DFT results

Calculations on the reaction Hf(NH2)F* → Hf(HF)(NH)* on Hf/N-terminated HfN(100) with harmonic transition-state theory on RPBE//rev-vdW-DF2 (remark: the path's real top is probably higher; probably too high; only an estimate, as no saddle converged; a reactant or product has no intact minimum) yield a lg(k$_{fwd}$/s⁻¹) at 200 °C of -12.7, a lg(k$_{fwd}$/s⁻¹) at 300 °C of -7.8 and a lg(k$_{fwd}$/s⁻¹) at 400 °C of -4.4.

Calculations on the etch step *InF + HF(g) → *InF-F + H (on 1 As) (HF splitting its H-F bond; once the site has reacted with 1 HF) on clean (110) facet of In$_{0.5}$Ga$_{0.5}$As (1.46 nm² cell) with HSE06-D3(BJ)//r2SCAN+rVV10 (remark: not checked against measurements; a higher saddle may lie on the way; the alloy is an ordered stand-in; the saddle covers only a later part of the step) yield an activation energy from the adsorbed state of 1.12 eV and an E$_{TS}$ (relative to separated reactants) of -0.01 eV.

Calculations on an O atom (bonded to 4 Zn; 3.22 Å from the defect) at an O vacancy holding one H (charge -1; as H on metal; the missing O was bonded to 2 In and 2 Zn; nearest metals Zn at 2.1 Å, In at 2.2 Å, In at 2.3 Å, Zn at 2.8 Å and Zn at 3.0 Å) in amorphous In-Zn-O with In:Zn = 1:3 with HSE06 on r2SCAN geometries (remark: such values missed their lab check; a learned potential made the glass; it may ionize in a larger cell; metals trap two of the electrons, and in HSE06 such forms are almost never as stable as charge +1) yield a ¹⁷O quadrupolar coupling constant C_Q of -1.42 MHz.

With DFT (r2SCAN), we obtain for Bi on P's site at the P core of the 30° Shockley partial in InP (F-43m) (Burgers vector 1/6⟨112⟩, line along ⟨110⟩, glide plane (111), core structure: glide set, with its core atoms paired along the line, one defect per 16.7 Å of line) (remark: not checked against measurements) a (0/-2) transition level above the bulk valence band maximum for the defect at the dislocation core of 0.94 eV.

Calculations on a H–F defect pair (H$_{i}$–F$_{O}$) in α-tin(II) oxide (P4/nmm, #129) (charge 0, C2 but nearly C2v symmetry, local vibrational mode: the 2nd highest of 3) with DFT (r2SCAN) yield a harmonic frequency shift on replacing the defect's hydrogen with deuterium of -219.8 cm-1 and a harmonic H/D frequency ratio with the defect's H replaced by D of 1.376.

Calculations on a N interstitial defect in zinc monoxide (charge 0, spin 1/2, about Cs symmetry, nucleus: Zn with 1 N at 1.94 Å and 3 O at 1.97 to 1.99 Å, 1.94 Å from the atom with the most spin) with DD-PBE0 on HSE06 geometries yield a quadrupole coupling constant of ⁶⁷Zn of -12.9 MHz and an atomic spin population (Voronoi partitioning) of 0.010 electrons.

With DFT (r2SCAN), we obtain for C at the Si site near the interface of nitrided SiO$_2$ over 4H-SiC(11$\bar{2}$0) (0.9 Å into the 4H-SiC from interface 1, at a site bonded to 1 C + 2 N + 1 O) (remark: one site in one model; the same calculation in HSE06 missed its lab check) a U_eff = E(q+1) + E(q−1) − 2E(q) at q = 0 of 3.05 eV and a U_eff = E(q+1) + E(q−1) − 2E(q) at q = -1 of 0.53 eV.

Calculations on Zr diffusion by exchange with a vacancy in hexagonal niobium(III) nitride (P$\bar{6}$m2, #187) (on Nb's site, paired with a vacancy of Nb) with DFT (r2SCAN) (remark: this method missed its lab check) yield a Q at fixed vacancy concentration of 2.70 eV.